Within RPBE on rescaled r2SCAN geometries, an unsupported (111) film with a thickness of 1.72 nm, made of cubic ZrN (space group Fm-3m) (13 atomic layers thick, Zr-terminated top and bottom, current in the [10-1] direction at 300 K) (remark: not checked against measurements; functionals differ widely on its moments) is found to have a ballistic conductance per width (Fermi level shifted by -0.2 eV) of 13.6 G₀/nm, a ballistic conductance per width (Fermi level shifted by -0.1 eV) of 13.3 G₀/nm, a ballistic conductance per width (Fermi level shifted by +0.1 eV) of 14.3 G₀/nm and a ballistic conductance per width (Fermi level shifted by +0.2 eV) of 15.0 G₀/nm.
The reaction O-H* + Ru(EtCp)(NC4H4) → O-Ru(EtCp)* + pyrrole (Ru(EtCp)(NC4H4) = (ethylcyclopentadienyl)(pyrrolyl)ruthenium) at a full inhibitor layer of bis(dimethylamino)dimethylsilane (bound by SiMe2(NMe2)2 + H* → SiC4H12N* + C2H7N; 0.7 per nm²) on SiOCH model surface of methylated a-SiO2 (2.8 Si-CH3/nm², 1.4 OH/nm²) (1.45 nm² slab cell, gas phase at 10 Pa) was studied in transition-state theory on rev-vdW-DF2//r2SCAN+rVV10 (remark: not checked against measurements; one patch of a glass that a learned potential made; the slab may have a lower form; with estimated vibrations), where its Arrhenius activation energy of desorption of the gaseous product (250 °C) equals 0.69 eV and its log10 of the rate constant of desorption of the gaseous product in s⁻¹ (250 °C) equals 10.8.
An O atom (bonded to 1 In, 2 Ga and 1 Zn; 3.96 Å from the defect) at interstitial H (charge +1; as a hydroxyl; nearest metals Zn at 2.5 Å, Zn at 2.5 Å, In at 2.7 Å, Ga at 3.0 Å and Ga at 3.0 Å) in amorphous InGaZnO4 (cooled at 270 K/ps) was studied in DFT (r2SCAN) (remark: such values missed their lab check; a learned potential made the glass), where its quadrupole coupling C_Q of ¹⁷O equals 2.10 MHz and its field-gradient asymmetry η equals 0.78.
Within B2GP-PLYP-D3(BJ)//ωB97X-D3(BJ), the gas-phase dissociative ionization e⁻ + GeCl2(OMe) → GeCl(OMe)⁺ + Cl + 2 e⁻ (remark: not checked against measurements) is found to have a thermochemical threshold energy at 0 K of 11.43 eV.
Within r2SCAN+rVV10, the etch step HCl(g) → Cl (on 1 Ru) + H (on 1 O) (HCl splitting its H-Cl bond, starting over Ru and O) on pristine RuO2(110) surface (1.18 nm² slab cell) (remark: not checked against measurements; no saddle was found; r2SCAN+rVV10's magnetism here may be an artefact) is found to have an activation barrier (from the start of the path) of 0.00 eV.
Within RPBE on rescaled r2SCAN geometries, cleavage through a sheet of Ir on Cu sites in the (111) plane of Cu (space group Fm-3m) (4.52 Ir per nm² or 1 per 4 primitive cells of the plane, neutral cell, cut between atomic planes 2.06 Å apart) (remark: the same calculation in r2SCAN missed its lab check) is found to have a change in the relaxed work of separation per Ir atom (its segregation energy from the crystal to the new surface, negative if it embrittles) of 0.34 eV and a relative change in the relaxed work of separation (from the pure crystal's) of 10.3 %.
Within harmonic transition-state theory on RPBE//rev-vdW-DF2, splitting of Ti(NH2)F2* into TiF2* + NH2* on the mixed nitrogen/titanium-terminated TiN(100) surface is found to have a log10 of the forward rate constant in s⁻¹ (200 °C) of -1.2, a log10 of the forward rate constant in s⁻¹ (300 °C) of 1.3, a log10 of the forward rate constant in s⁻¹ (400 °C) of 3.0 and a log10 of the backward rate constant in s⁻¹ (300 °C, per site at unit coverages) of 8.6.
the gas-phase reaction TeH(NiPr2) → TeH(NHiPr) + propene was studied in ωB97M-V//PBE0-D3(BJ) (remark: not checked against measurements), where its activation enthalpy at 298 K (one step) equals 273.1 kJ/mol, its Gibbs energy of activation at 298 K and 1 bar (one step) equals 272 kJ/mol, its Gibbs energy of activation at 500 K and 1 bar (one step) equals 271 kJ/mol and its Gibbs energy of activation at 700 K and 1 bar (one step) equals 270 kJ/mol.